Calculated properties

* FeCoSn4 [I422]: vdW-DF-cx density of states within about 0.4 eV of the Fermi level 0.777 states/eV per atom, spin polarisation near the Fermi level -35.69 %, largest spin moment on one atom 1.896 μB
* Pd7PtGe4Si4 [Cm], close dopant pair: GGA-PBEsol density of states within about 0.4 eV of the Fermi level 0.265 states/eV per atom, interaction energy of the pair (negative for attraction) -0.063 eV
* RuPt2NiAl4 [I4/mmm]: HSE06 hybrid DFT density of states within about 0.4 eV of the Fermi level 0.251 states/eV per atom
* Li2IrSi3 [P63/mmc], neutral Si-on-Li antisite, periodic cell with 36 atoms: MS-PBEl density of states within about 0.4 eV of the Fermi level 0.190 states/eV per atom
* AgCu2GaS4 [I-42m], As substituting for S, 1 in 16: SOGGA11 density of states within about 0.4 eV of the Fermi level 0.597 states/eV per atom
* Ti2WNi [Fm-3m], substitutional Hf impurity at the Ti site, 1-in-16 replacement: r2SCAN meta-GGA density of states within about 0.4 eV of the Fermi level 0.619 states/eV per atom
* CrNbCN [P4/mmm], neutral missing C atom, periodic cell with 32 atoms: r2SCAN meta-GGA density of states within about 0.4 eV of the Fermi level 0.365 states/eV per atom, net spin moment of the cell 0.000 μB, largest spin moment on one atom 2.795 μB
* ZrSi [C2/c]: mBEEF density of states within about 0.4 eV of the Fermi level 0.334 states/eV per atom
* ZrTaNb2 [P4/mmm], neutral missing Zr atom, periodic cell with 32 atoms: rev-vdW-DF2 density of states within about 0.4 eV of the Fermi level 1.358 states/eV per atom
* Ca2Rh2In7Sn [Pmm2], middle pair: r2SCAN meta-GGA density of states within about 0.4 eV of the Fermi level 0.243 states/eV per atom
* Ba3Li2ZnCd3Ga6 [C2]: GGA-PBEsol density of states within about 0.4 eV of the Fermi level 0.550 states/eV per atom, energy of mixing from BaZnCdGa2 and BaLiCdGa2 in the Imm2 structure -0.188 meV/atom
* Ba3Au4Cu2 [C2/m]: r2SCAN meta-GGA density of states within about 0.4 eV of the Fermi level 0.394 states/eV per atom
* SrCa2YPt [P4/mmm], neutral Ca-on-Y antisite, periodic cell with 30 atoms: GGA-PBEsol (remark: doubtful: it relaxed to a cell whose proportions differ from the given one's by over 8%) density of states within about 0.4 eV of the Fermi level 0.767 states/eV per atom
* LaIr4Zn8 [C2/m], substitutional In impurity at the Zn site (next to 4 Ir and 6 Zn), 1-in-16 replacement: r2SCAN meta-GGA density of states within about 0.4 eV of the Fermi level 0.405 states/eV per atom
* La2PdZnAs2O2 [P-4m2], neutral O vacancy (site 2 of 2), 32-atom cell: BEEF-vdW density of states within about 0.4 eV of the Fermi level 0.394 states/eV per atom
* ZrTi2V2N5 [R-3m], substitutional S impurity at the N site (next to 6 V), 1-in-20 replacement: vdW-DF2 (remark: doubtful: the cells may be in different spin or electronic states, so their differences needn't come from the stated change) density of states within about 0.4 eV of the Fermi level 0.490 states/eV per atom
* HfZrSe2Te2 [P-3m1], substitutional Sb impurity at the Se site (next to 3 Hf), 1-in-16 replacement: r²SCAN+SOC density of states within about 0.4 eV of the Fermi level 0.186 states/eV per atom
* LaPtNiAl [R3m]: HSE06 hybrid DFT density of states within about 0.4 eV of the Fermi level 0.466 states/eV per atom
* W3RhB3 [Cmcm], neutral B self-interstitial, periodic cell with 42 atoms: vdW-DF2 density of states within about 0.4 eV of the Fermi level 0.396 states/eV per atom
* NbMoSeTe3 [P3m1], substitutional vanadium impurity at the Nb site, 1-in-4 replacement: DFT-LDA density of states within about 0.4 eV of the Fermi level 0.556 states/eV per atom, spin polarisation near the Fermi level -3.02 %, net spin moment of the cell 2 μB, largest spin moment on one atom 0.959 μB
* Ta6CrRu [I4/mmm], substitutional Mn impurity at the Ru site, 1-in-4 replacement: HSE06 hybrid DFT density of states within about 0.4 eV of the Fermi level 0.586 states/eV per atom
* Ti3Ga [Pm-3n]: vdW-DF3-opt2 density of states within about 0.4 eV of the Fermi level 1.338 states/eV per atom
* Ag11CuSn3Sb [Pmm2], neutral Sb-on-Ag antisite (site 5 of 6), periodic cell with 32 atoms: vdW-DF2 density of states within about 0.4 eV of the Fermi level 0.283 states/eV per atom
* Ti3Nb2W2N7 [P3m1], Pb substituting for W (site 2 of 2), 25% Pb: GGA-PBEsol density of states within about 0.4 eV of the Fermi level 0.395 states/eV per atom
* Rh2PdCu9 [P4/mmm], substitutional Au impurity at the Cu site (site 3 of 4), 1-in-36 replacement: HSEsol density of states within about 0.4 eV of the Fermi level 0.432 states/eV per atom
* Sr7In3O2 [P2/m], substitutional Sn impurity at the In site (next to 2 In and 10 Sr), 1-in-6 replacement: MS-B86bl density of states within about 0.4 eV of the Fermi level 0.336 states/eV per atom
* TaMo2S6, neutral S vacancy (next to 2 Mo and 1 Ta) in a sheet, 27-atom cell: GGA-PBEsol density of states within about 0.4 eV of the Fermi level 0.340 states/eV per atom
* RuPtO4 [P21/c]: optB88-vdW density of states within about 0.4 eV of the Fermi level 0.488 states/eV per atom
* InBi [P4/nmm], substitutional Co impurity at the In site, 1-in-16 replacement: HSEsol density of states within about 0.4 eV of the Fermi level 0.375 states/eV per atom
* TiNbFe4 [F-43m]: r2SCAN meta-GGA (remark: doubtful) density of states within about 0.4 eV of the Fermi level 0.925 states/eV per atom, spin polarisation near the Fermi level 2.93 %, largest spin moment on one atom 2.468 μB
* K3ZnF6 [I4/m], substitutional Ba impurity at the K site (8-fold site), 1-in-9 replacement: HSE06 hybrid DFT density of states within about 0.4 eV of the Fermi level 0.409 states/eV per atom
* NbAu2 [P6/mmm]: vdW-DF-cx density of states within about 0.4 eV of the Fermi level 0.383 states/eV per atom